orthorhombic Ag2SnS2Te in #36 by mBJ → CBM effective mass 0.18 m_0
tetragonal Li2AgAsS4 in #121 by DFT (r2SCAN) → CBM effective mass 0.62 m_0
Ba2AlTaO6 in Fm-3m by TASK → CBM effective mass 0.96 m_0
tetragonal K2MgSiTe4 in #82 by DFT (PBEsol) → CBM effective mass 0.95 m_0
monoclinic HfTiSi4C6 in #8 by hybrid DFT (HSE06) → CBM effective mass 0.35 m_0
Ga5P2As2Sb in R3m by hybrid DFT (HSE06) → CBM effective mass 0.09 m_0
trigonal Cd2Mg2STe3 in #156 by AM05 → CBM effective mass 0.14 m_0
rhombohedral PbBi2SnO6 in #146 by DFT (r2SCAN) (remark: doubtful) → CBM effective mass 0.87 m_0
tetragonal SnSi5 in #119 by DFT (r2SCAN) → CBM effective mass 0.28 m_0
orthorhombic Mg3HgS4 in #65 by PBEsol+D3(BJ) → CBM effective mass 0.23 m_0
Cd2PbS2Te in Imm2 by WC → CBM effective mass 0.40 m_0
tetragonal MgBeHg2Te4 in #121 by EV93 → CBM effective mass 0.11 m_0